Calculated properties

r²SCAN gives RhCa (space group Cmcm, #63) a max. atomic-sphere spin moment m_s of 0.29 μ_B.

r²SCAN gives AgNa2F4 (space group P2_1/c, #14) a max. atomic-sphere spin moment m_s of 0.56 μ_B and a min E(other magnetic orders) − min E(altermagnetic orders) of -1.1 meV per magnetic atom.

r2SCAN+U predicts that CrCaP2O7 (space group P-1, #2) has a max. atomic-sphere spin moment m_s of 3.11 μ_B.

r²SCAN predicts that Sn2ZnGd (space group P4/nmm, #129) has a max. atomic-sphere spin moment m_s of 7.16 μ_B.